crystal & space group & system & method & remark & result \\
\hline
Mn$_{3}$P(001) surface & I-4 & - & r²SCAN & - & WF 4.28 eV \\
CuInSiS4 & I-4 & - & r²SCAN & - & cell volume per atom 21.8 Å³/atom \\
Gd4SnSe3 & R-3m & - & HSE & the magnetic order is undecided & total magnetic moment per atom 3.62 Bohr magnetons per atom \\
WC-type molybdenum monocarbide & - & - & HSE & - & HSE06 bulk modulus 392 GPa; HSE06 shear modulus G 276 GPa; HSE06 Young's modulus 670 GPa \\
YZr$_{4}$O$_{9}$ & P1 & - & r²SCAN & the magnetic order is undecided & total magnetic moment per atom 0.07 Bohr magnetons per atom \\
YPdZn & Pnma & no spin & r²SCAN & - & rigidity modulus 24.2 GPa; Young's modulus E 67.2 GPa \\
Ba2SiTe4 & P21/m & - & HSE & - & theoretical direct band gap 1.90 eV; theoretical E$_{gap}$ with SO coupling 1.67 eV \\
NdRhIn$_{2}$ & Cmcm & - & r²SCAN & - & B$_{0}$ 90 GPa \\
MgCd2S3 & Cmc21 & - & TASK & - & theoretical offset of the lowest direct gap above the band gap from the TASK meta-GGA 0.00 eV \\
CrIr$_{3}$(221) surface & Pm-3m & - & r²SCAN & - & WF 4.81 eV \\
In$_{3}$CrO$_{6}$ & R-3 & - & r²SCAN & - & theoretical electronic band gap 1.36 eV \\
Zr$_{2}$TcAl$_{3}$ & P6$_{3}$/mmc & - & the RPA on the bulk modulus (on r2SCAN's orbitals) & - & B$_{0}$ (RPA) 140.8 GPa \\
LiLa$_{4}$NiO$_{8}$ & Cmmm & - & r2SCAN+U & - & density ρ 6.85 g/cm^3; decomposition energy (negative if stable) -37 meV per atom \\
Mn5FeCo6 & Cmmm & - & r²SCAN & - & total magnetic moment per atom 2.26 Bohr magnetons per atom \\
Sr3Ta4O12 & Im-3 & - & r²SCAN & - & total magnetic moment per atom 0.00 Bohr magnetons per atom \\
C$_{6}$H$_{8}$O$_{2}$N$_{3}$Cl & P2$_{1}$/c & - & r2SCAN+D4 & - & density ρ 1.60 g/cm^3; decomposition energy (negative if stable) 214 meV per atom \\
CaCr$_{2}$Se$_{4}$ & P2/m & - & r²SCAN & - & B$_{0}$ 55 GPa \\
TiGe & Pnma & (001) surface & GGA-PBEsol & - & WF 4.15 eV \\
LiAlAs$_{2}$O$_{7}$ & C2 & - & diffusion Monte Carlo on cohesion (with LDA's fixed nodes, against r2SCAN+rVV10) & - & ΔE$_{coh}$ (DMC − DFT) -0.07 eV/atom \\
grattarolaite (Fe3O3(PO4)) & R3m & - & PBEsol+DMFT at 600 K, paramagnetic & - & largest equal-time local moment along one axis in DMFT 4.74 μ_B; DMFT long-time local moment along one axis in the paramagnetic state, maximum over sites 4.71 μ_B; paramagnetic DFT+DMFT gap 4.56 eV \\
VNiGe(111) surface & Pnma & - & r²SCAN & - & WF 4.76 eV \\
Mg$_{4}$Te$_{3}$S & Pmm2 & - & r²SCAN & - & total magnetic moment per atom 0.00 Bohr magnetons per atom \\
Ca3LaCr2Ti2O12 & Pm & - & r²SCAN & - & total magnetic moment per atom 0.00 Bohr magnetons per atom \\
LiAlGeS$_{4}$ & I-4 & - & AFQMC on cohesion (with the RPA's size correction) & - & atomisation energy per atom calculated with AFQMC 4.085 eV/atom; fraction of the cohesive energy due to electron correlation 37 % \\